Within r²SCANh, IrOsSiP₇ (No. 7) is found to have a calculated minimum direct band gap of 1.63 eV, a ρ_calc of 6.67 g/cc and an energy above the lowest-energy combination of other phases of 50 meV per atom.

Ga₃Fe₄Ag₅Se₁₂ (No. 1) was studied in r2SCAN, where its calculated minimum direct band gap equals 0.36 eV.